hcp Co in P6_3/mmc, hexagonal, Co-vacancy-assisted migration of Co-site Sn, path: the lowest for long-range travel / PBEsol (remark: a rival form or path lies close; the same calculation in RPBE missed its lab check) / migration volume (positive if pressure raises the barrier): 1.8 Å³ / slope of migration energy vs. tensile biaxial strain in the (001) plane: -67 meV/% / (∂Em/∂ε)_min over orientations, uniaxial stress along [100], tension positive: -57 meV/% / largest (most positive) strain coefficient of the migration energy among orientations, under uniaxial tension along [100]: 44 meV/%
alpha-GaN, interstitial Ta diffusion, path: the lowest for long-range travel within one plane, charge +2 / r2SCAN (remark: a rival form or path lies close; not checked against measurements) / migration volume (positive if pressure raises the barrier): 2.1 Å³
monoclinic HfO2 in P2_1/c, monoclinic, interstitial In diffusion, path: the lowest for long-range travel within one plane, charge +1 / PBEsol (remark: a rival form or path lies close; not checked against measurements) / migration volume (positive if pressure raises the barrier): 3.8 Å³ / slope of migration energy vs. tensile biaxial strain in the (001) plane: -170 meV/% / strain derivative of the migration barrier for uniaxial stress along [100] (tensile strain positive): -45 meV/%
HfZrO4 in Pc, Ag migration by the interstitial mechanism, an ordered alloy, path: the lowest for long-range travel along one line, charge +1 / r2SCAN (remark: a rival form or path lies close; not checked against measurements) / migration volume (positive if pressure raises the barrier): 3.4 Å³ / slope of migration energy vs. tensile biaxial strain in the (001) plane: -145 meV/% / strain derivative of the migration barrier for uniaxial stress along [100] (tensile strain positive): -88 meV/%